Calculations on Y2ScGaN4 in No. 47 with r²SCAN yield a me* of 0.23 mₑ.
With r²SCAN, we obtain for CaV3O8 in No. 11 (remark: doubtful) a me* of 3.36 mₑ.
With TASK, we obtain for zinc-blende BeSe in F-43m (-3% biaxial strain in the (111) plane, other dimensions held) a me* of 0.32 mₑ.
With HSE, we obtain for magnesium indium oxide in No. 64 a me* of 0.25 mₑ.
With DFT-LDA, we obtain for Hf2GeSiO8 in No. 115 (+0.5% isotropic strain within the (001) plane) a me* of 0.61 mₑ.
Calculations on MgZn5S6 in No. 156 with GGA-PBEsol yield a me* of 0.18 mₑ.
Calculations on CuAlTe2 in I-42d (-2.25% uniaxial strain along [001]) with GLLB-SC yield a me* of 0.14 mₑ.
Calculations on Rb3SbF6 in No. 146 ((0001) biaxial strain, ε∥ = +2%, ε⊥ = 0) with r²SCAN (remark: doubtful) yield a me* of 1.21 mₑ.
Calculations on LiTaPtZn in No. 216 with r²SCAN yield a me* of 0.34 mₑ.
Calculations on Sr3In3Ge2TaO14 in P321 with SCAN yield a me* of 0.41 mₑ.
Calculations on Cs2SiCl5Br in No. 107 with HSE yield a me* of 0.63 mₑ.
With GGA-PBEsol, we obtain for InAl4BN6 in Cm a me* of 0.29 mₑ.
With r²SCAN, we obtain for ZnAg2Mn2O6 in No. 148 a me* of 1.66 mₑ.
Calculations on Mg2MnSe3 in No. 44 (at 1 GPa) with MS2 yield a me* of 1.02 mₑ.
Calculations on LaHfSbO6 in No. 149 with HSE12s yield a me* of 0.51 mₑ.
With rSCAN, we obtain for Ag2MgC2O6 in No. 148 (at the lattice parameters of Na2MgC2O6) a me* of 0.58 mₑ.